compound & space group & system & theory & remark & result \\
\hline
ordered MoSi₀.₅Ge₀.₅ & - & (100)-oriented slab, slab thickness of about 10 Å & PBEsol & - & N(E) within ~0.2 eV of E_F 0.787 states/eV per atom \\
NbVP2 & Imm2 & - & PBE & doubtful & N(E) within ~0.2 eV of E_F 0.238 states/eV per atom \\
TiW3 & C2/m & (100) surface, 8.9 Å film & PBEsol & - & N(E) within ~0.2 eV of E_F 0.965 states/eV per atom \\
VP & - & (10-10) film, about 8 Å thick & PBEsol & - & N(E) within ~0.2 eV of E_F 0.907 states/eV per atom \\
ordered TaAs₀.₅P₀.₅ (100) surface & #44 & 6.7 Å thin film & PBEsol & - & N(E) within ~0.2 eV of E_F 0.475 states/eV per atom \\
CuSnO2 & P4mm & sheet, 1 layer & PBE+D3 & doubtful & N(E) within ~0.2 eV of E_F 0.243 states/eV per atom \\
FeTaSe₄ (iron tantalum selenide) & #8 & 2D sheet, 2 monolayers & r2SCAN+rVV10 & doubtful & N(E) within ~0.2 eV of E_F 0.238 states/eV per atom \\
WMoTe4 & Pmn21 & sheet, 1 layer & PBE+D3(BJ) & - & N(E) within ~0.2 eV of E_F 0.198 states/eV per atom \\
Fe₃Ge₂ (iron germanide) & #187 & (11-20)-oriented surface, 7.9 Å thin film & PBEsol & - & N(E) within ~0.2 eV of E_F 0.951 states/eV per atom; spin polarisation of the electronic states near the Fermi level -30.39 %; maximum spin magnetic moment on a single atom 2.123 μB \\
PtNiSi2 & Pmn21 & (100) surface, 7.0 Å film & PBE & - & N(E) within ~0.2 eV of E_F 0.439 states/eV per atom \\
dhcp Al & P63/mmc & (0001) surface, 16.2 Å film & r2SCAN & - & N(E) within ~0.2 eV of E_F 0.442 states/eV per atom \\
ordered Hf₀.₅Zr₀.₅N (11-20) surface & #187 & 6.3 Å thin film & WC & - & N(E) within ~0.2 eV of E_F 0.569 states/eV per atom \\
VWMoSi₆ (vanadium tungsten molybdenum silicide) & #42 & (100)-oriented surface, 6.7 Å thin film & PBE & - & N(E) within ~0.2 eV of E_F 0.861 states/eV per atom \\
ZrTi2SnTe8 & P2/m & sheet, 1 layer & PBE+D3(BJ) & - & N(E) within ~0.2 eV of E_F 0.428 states/eV per atom \\
intermetallic TiPt₃ & - & (111)-oriented slab, slab thickness of about 9 Å & vdW-DF-cx & - & N(E) within ~0.2 eV of E_F 0.511 states/eV per atom \\
Nb₂CN (11-20) surface & #156 & 5.0 Å thin film & vdW-DF-C09 & - & N(E) within ~0.2 eV of E_F 0.377 states/eV per atom \\